HSE06@PBE gives Ga3In3P5As (No. 156) (ε_[1-100] = +1%, uniaxial) a computed energy gap of 1.26 eV.
HSE06 gives SrSn2Te3 (P-3m1) a computed energy gap of 1.06 eV.